DFT results

[HSEsol] FeIn4 in Im-3m (remark: doubtful): Poisson's ratio (Hill average) = 0.272, longitudinal speed of sound in a polycrystal = 3.727 km/s, transverse speed of sound in a polycrystal = 2.086 km/s, elastic Debye temperature = 241.5 K